DFT results

According to HSE06-D3(BJ)//r2SCAN+rVV10, the reaction H* + H* → H2(g) (recombinative desorption) at two top atoms that surface each other across a trough (Ge-H and Ge-H) on H-covered Si(110) (1.25 nm² cell) (remark: r2SCAN+rVV10 missed its lab check on barriers) has a barrier height of 1.85 eV and a reverse activation barrier measured from the adsorbed final state of 0.10 eV.
At the ωB97M-V//ωB97X-D3(BJ) level, the gas-phase dissociation AsH2(OiPr)⁻ → AsH2⁻ + OiPr (remark: not checked against measurements; the ion is at best metastable) shows a dissociation energy at 0 K of 1.31 eV.
At the optB88-vdW//rev-vdW-DF2 level, the reaction Ti(CH3CH(CH2)CH3)I3* → Ti(CH3C(CH2)CH3)I3* + H* on Al-terminated γ-TiAl(110) (remark: this method puts whole depositions too far uphill) shows an energy of reaction with all species adsorbed separately of 0.17 eV.
At the r2SCAN+rVV10//rev-vdW-DF2 level, crystalline GeBr₄ (molecular crystal, space group Pa-3, 8 formula units per primitive cell) (remark: the same calculation in rev-vdW-DF2 missed its lab check on differences between like compounds; melting and decomposition are ignored) shows a base-10 logarithm of the vapor pressure in Pa at -50 °C of -0.2, a base-10 logarithm of the vapor pressure in Pa at 0 °C of 2.3, a base-10 logarithm of the vapor pressure in Pa at 25 °C of 3.2, a base-10 logarithm of the vapor pressure in Pa at 50 °C of 4.0 and a sublimation temperature at 1 Torr vapor pressure of 270 K.
According to transition-state theory on rev-vdW-DF2//r2SCAN+rVV10, the reaction RuO4 → RuO4* (in which the surface's Si-N bond parts) at a full inhibitor layer of benzotriazole (bound by benzotriazole + NH2* → C6H4N3* + NH3; 3.4 per nm²), less one molecule per cell, on amorphous Si₃N₄ with 4.3 NH₂ and 4.3 NH per 100 Å² of surface (1.16 nm² periodic slab, gas held at 10 Pa) (remark: not checked against measurements; from a constrained structure, not a true saddle; its edge-sharing tetrahedra may be unusually reactive; one patch of a glass that a learned potential made; the slab has a lower form; with estimated vibrations) has a common logarithm of the forward reaction rate coefficient (per second, from the adsorbed state) at 250 °C of -31.1.
According to RPBE//rev-vdW-DF2, atomic boron adsorbed as a layer on Rh(211) (periodic surface cell of 1.07 square nanometres) (remark: the surface itself rearranges; lies above a mixture of thinner and denser layers in rev-vdW-DF2) has an average formation energy per adsorbed species at 5.6 per square nanometre, relative to BH₃ and H₂ in the gas phase of -1.65 eV and an average formation energy per adsorbed species at 11.2 per square nanometre, relative to BH₃ and H₂ in the gas phase of -1.52 eV.
At the B2GP-PLYP-D3(BJ)//ωB97X-D3(BJ) level, the gas-phase ion-pair formation e⁻ + Mo(O)Et → MoO⁻ + C2H5⁺ + e⁻ (remark: not checked against measurements; a ground state's spin is unsure) shows a thermochemical threshold E_th(0 K) of 9.78 eV.
At the transition-state theory on r2SCAN+rVV10 level, the reaction MoCp2H2 → C10H11Mo* + H* (by C-H scission; MoCp2H2 = bis(cyclopentadienyl)dihydridomolybdenum) at a full inhibitor layer of butanethiol (bound by BuSH → C4H9* + S* + ½ H2; 2.7 per nm²) on bare W(110) (1.48 nm² cell, gas at 10 Pa) (remark: not checked against measurements; from a constrained structure, not a true saddle; the inhibitors move aside, over an unknown barrier; the top may be a constrained point on the way into the layer; with estimated vibrations) shows a log10(r_net / s⁻¹) per site at 150 °C, competing reactions neglected of -7.0, a log10(r_net / s⁻¹) per site at 250 °C, competing reactions neglected of -5.9 and a log10(r_net / s⁻¹) per site at 350 °C, competing reactions neglected of -5.1.
At the scalar-relativistic MP2 level, an isolated pair of neutral B and Re atoms (lowest electronic state found, head-on collision, by centre-of-mass energy) (remark: not checked against measurements; lacks spin-orbit coupling, which matters here) shows a minimum approach distance at an energy of 1 eV of 1.404 Å, a minimum approach distance at an energy of 3 eV of 1.348 Å, a minimum approach distance at an energy of 10 eV of 1.223 Å, a minimum approach distance at an energy of 30 eV of 1.050 Å, a minimum approach distance at an energy of 100 eV of 0.820 Å and a minimum approach distance at an energy of 300 eV of 0.615 Å.
At the GGA-PBEsol level, Y-doped layered hexagonal Al₀.₇₅Sc₀.₂₅N (8.33% of cation sites, layers held flat) (in-plane lattice fixed to that of wurtzite (0001) at -2% biaxial strain, one Al₃₂Sc₁₂Y₄N₄₈ special quasirandom structure) (remark: not checked against measurements) shows an energy relative to the wurtzite film of 371.0 meV per formula unit.
At the PBE0-D3(BJ)//ωB97X-D3(BJ) level, gaseous CoMe(CO)3 (name: tricarbonyl(methyl)cobalt) (remark: not checked against measurements; the double hybrid and the other functionals disagree; a ground state's spin is unsure) shows a vertical ionization potential of 7.59 eV, an IE_ad of 7.30 eV, a VEA of 0.96 eV and an adiabatic electron affinity of 1.64 eV.
According to B2GP-PLYP-D3(BJ)//ωB97X-D3(BJ), the gas-phase dissociative ionization e⁻ + MoCl5(NHMe) → MoCl4(NHMe)⁺ + Cl + 2 e⁻ (remark: not checked against measurements) has a thermochemical threshold E_th(0 K) of 9.99 eV.